Calculated properties

crystal	space group	functional	permittivity at 633 nm (ε1)	permittivity at 633 nm (ε2)
BaCaIr₂Si₂	P4mm	r2SCAN+rVV10	0.93	13
Ni4Rh4Pt	I4/mmm	DFT-r2SCAN	-17	30
Ca3Rh3Zn	Cmcm	DFT-r2SCAN	-1.6	18
LaCuZn	C2/m	DFT-r2SCAN	-8.6	19
Fe₂Ni₅Ga	Fmmm	DFT-r2SCAN	-7.0	25
La₂Rh₇	R3̄m	DFT-r2SCAN	-11	28
Ca₂Sc₄Bi₃O₂	I4/mmm	DFT-r2SCAN	7.6	4.6
MgHf₂ZrRh₄	R3̄m	DFT-r2SCAN	1.3	10
Pd₂Cu₉Au	P4/mmm	DFT-r2SCAN	-13	14
Sr2AlO4	I4/mmm	DFT-r2SCAN	-0.14	1.8
MgZr₅Ru₆	Immm	DFT-r2SCAN	6.0	21
Rh₂PdPt	P4mm	DFT-r2SCAN	-31	28